Computed values

- Ba3P3Sn (P21/c), nitrogen atom occupying a phosphorus lattice site, Wyckoff position 4e (0.34, 0.03, 0.08), at the chemical potential limit most favorable to the defect: r²SCAN+rVV10 with HSE06 band edges (remark: further charges may be stable) E_f(q = 0, EF = E_VBM) 1.88 eV, E_f(q = -1, EF = E_VBM) 2.88 eV, E_f(q = -2, EF = E_VBM) 3.81 eV
- chalcopyrite AlCuS2, interstitial aluminum, growth conditions giving the lowest defect formation energy: r²SCAN with HSE06 band edges E_f(q = -3, EF = E_VBM) 15.62 eV